crystal & method & remark & result \\
\hline
diffusion of Ru within the plane of the Σ3 (111)/[1-10] symmetric tilt GB of FCC Ir & DFT (r2SCAN) & this method missed its lab check & relative energy of substitutional Ru, referenced to the most stable Ru state there 0.00 eV; ΔE(Ru_Ir–V_Ir) vs. the lowest-energy Ru configuration there 1.33 eV \\
volume diffusion of Ru in fcc Rh & DFT (PBEsol) & the same calculation in r2SCAN missed its lab check & relative energy of substitutional Ru, referenced to the most stable Ru state there 0.00 eV \\